With DFT (LDA), we obtain for perovskite (BaTiO$_3$)_8 containing 1 Ba-site La and 1 Ti-site Ga (single quasirandom supercell, fully relaxed at zero pressure, R3m phase, pseudocubic lattice parameters a ≤ b ≤ c) (remark: the same calculation in PBEsol on the r2SCAN+rVV10 structure missed its lab check) an electronic contribution to the permittivity along a of 6.19, a clamped-ion permittivity along the b axis of 6.19 and a clamped-ion dielectric constant in the c direction of 6.19.
Calculations on I-substituted CdTe (F-43m, 1.56% I occupancy on the Te site, 2.3×10²⁰ cm⁻³) (ordered neutral dopants, lattice constants fixed at pristine r2SCAN+rVV10 values) with DFT-r2SCAN (remark: not checked against measurements) yield a spin-orbit correction to the Fermi energy measured from the conduction band minimum of the undoped host with rigid bands at the same electron density of 0.012 eV.
Calculations on an ordered monolayer of the aminosilane C10H17NSi (O-H* + R-SiMe2(NMe2) → O-SiMe2R* + HNMe2, R = phenyl) on 4H-SiC(0001), with one OH on each top Si atom (Γ = 3.05 molecules nm⁻², 2/cell) with BEEF-vdW on rev-vdW-DF2 geometries (remark: this kind of calculation missed its lab check; on the hexagonally stacked one of this polytype's two terraces; such changes were mostly too negative; the uncoated slab has two close forms, which differ in work function) yield a Φ$_{coated}$ − Φ$_{uncoated}$ (step in E$_{vac}$ at zero band bending) of -0.33 eV.
Calculations on the recoil ejection of HfF from the surface of rearranged form of amorphous HfO2 with F, then modified (O replaced by 2 F: 3.3 per nm²) (kick along the outward normal to the group HfF as a whole, which has 6 Hf-F bonds to the surface and whose Hf lies 1.82 Å below the highest atom, 1.19 nm² cell at 0 K) with PBEsol on r2SCAN geometries (remark: not checked against measurements; a learned potential made the glass) yield a ΔE for removal of neutral HfF to infinity (all atoms frozen) of 21.50 eV.